DFT results

Q: What does DFT-r2SCAN give for Zr3NiAu2Al3 (P-62m)?
A: The avg. Im ε<sub>inter</sub> for λ from 800 to 2500 nm is 42.

Task: estimate the DFT-r2SCAN result for GaRuNiV (I-4m2, No. 119).
Answer: avg. Im ε<sub>inter</sub> for λ from 800 to 2500 nm 42

Task: estimate the DFT-r2SCAN result for PdPt<sub>2</sub>Sb (P4/mmm, No. 123).
Answer: avg. Im ε<sub>inter</sub> for λ from 800 to 2500 nm 18

Q: What does DFT-r2SCAN give for ordered Sc<sub>2</sub>SbTe<sub>0.5</sub>Se<sub>0.5</sub> (P2/m, No. 10)?
A: The avg. Im ε<sub>inter</sub> for λ from 800 to 2500 nm is 5.7.

Task: estimate the DFT-r2SCAN result for ordered Zr<sub>2</sub>In<sub>0.5</sub>Al<sub>0.5</sub>N (P-6m2, No. 187).
Answer: avg. Im ε<sub>inter</sub> for λ from 800 to 2500 nm 25

Q: What does DFT-r2SCAN give for beta-MoB?
A: The avg. Im ε<sub>inter</sub> for λ from 800 to 2500 nm is 37.

Task: estimate the DFT-r2SCAN result for Ni<sub>2</sub>ErP<sub>2</sub> (I4/mmm, No. 139).
Answer: avg. Im ε<sub>inter</sub> for λ from 800 to 2500 nm 26

Q: What does DFT-r2SCAN give for In<sub>2</sub>Cu<sub>2</sub>PtPdTi<sub>2</sub> (P-4m2, No. 115)?
A: The avg. Im ε<sub>inter</sub> for λ from 800 to 2500 nm is 30.

Q: What does DFT-r2SCAN give for In<sub>4</sub>Au<sub>4</sub>La<sub>3</sub> (Immm, No. 71)?
A: The avg. Im ε<sub>inter</sub> for λ from 800 to 2500 nm is 35.

Task: estimate the DFT-r2SCAN result for TaTiN (Pnma, No. 62).
Answer: avg. Im ε<sub>inter</sub> for λ from 800 to 2500 nm 41

Q: What does DFT-r2SCAN give for CoLaSiN (P4/nmm, No. 129)?
A: The avg. Im ε<sub>inter</sub> for λ from 800 to 2500 nm is 9.0.

Q: What does DFT-r2SCAN give for MgLaSi (P4/nmm, No. 129)?
A: The avg. Im ε<sub>inter</sub> for λ from 800 to 2500 nm is 14.